Computed values

gas-phase reaction Hf(OtBu)4 → Hf(OtBu)3 + OtBu by a collision-limit estimate on r²SCAN-D4//PBE0-D3(BJ) (remark: not checked against measurements) → log10 of the upper limit to the high-pressure-limit rate constant (s⁻¹) at 200 °C -32.7, log10 of the upper limit to the high-pressure-limit rate constant (s⁻¹) at 300 °C -23.5, log10 of the upper limit to the high-pressure-limit rate constant (s⁻¹) at 400 °C -17.0
splitting of a free TiF(OH) molecule into neutral Ti(OH) and F fragments by B2GP-PLYP-D3(BJ)//ωB97X-D3(BJ) (remark: not checked against measurements; a ground state's spin is unsure) → bond cleavage energy at 0 K 6.66 eV